Sr2TiSnO6 (I4/m) was studied in PBE, where its density equals 5.601 g/cm³, its mean distance to the nearest neighbour equals 2.117 Å, its lattice constant a equals 5.655 Å, its lattice constant c equals 8.117 Å and its mean distance from the Ti site to its 6 nearest neighbours equals 1.977 Å.
Within r2SCAN, PbLaAlO4 (I4mm) is found to have a density of 8.017 g/cm³, a mean distance to the nearest neighbour of 2.100 Å, a lattice constant a of 3.782 Å, a lattice constant c of 12.66 Å and a mean distance from the Pb site to its 9 nearest neighbours of 2.676 Å.
Within r2SCAN, Hf2ZrC3 (P2_1/m) is found to have a density of 10.59 g/cm³, a mean distance to the nearest neighbour of 2.322 Å, a lattice constant a of 5.708 Å, a lattice constant b of 3.295 Å, a lattice constant c of 8.073 Å and a β of the conventional cell of 90.02 °.
Sr3O2S (P-3m1) was studied in PBEsol, where its density equals 4.567 g/cm³, its mean distance to the nearest neighbour equals 2.668 Å, its lattice constant a equals 3.810 Å, its lattice constant c equals 9.455 Å and its mean distance from the Sr site to its 6 nearest neighbours equals 2.711 Å.
LuYAg6 (R-3m) was studied in PBEsol, where its density equals 9.890 g/cm³, its mean distance to the nearest neighbour equals 2.888 Å, its lattice constant a equals 4.760 Å, its lattice constant c equals 23.39 Å and its mean distance from the Lu site to its 8 nearest neighbours equals 2.897 Å.
Within PBE, WC-type tantalum arsenide is found to have a density of 12.05 g/cm³, a mean distance to the nearest neighbour of 2.633 Å, a lattice constant a of 3.417 Å, a lattice constant c of 3.487 Å and a mean distance from the As site to its 6 nearest neighbours of 2.633 Å.